DFT (r2SCAN) gives LaBiV2O8 in I-4m2 a specific heat c_v at 298 K of 0.396 kJ/(kg K).
DFT (r2SCAN) gives YPt5Sb in P4/mmm a dimensionless electron–phonon coupling (EPC) strength λ of 0.12, a Σλ_ν/λ for the three lowest phonon branches (ν = 1–3) of 41 %, a superconducting transition temperature of 0.00 K, an anisotropic T_c of 0.00 K, a phonon-enhanced Sommerfeld coefficient of 2.4 mJ/(K² mol of formula units) and a spin-summed density of states at the Fermi energy of 0.13 per eV per atom.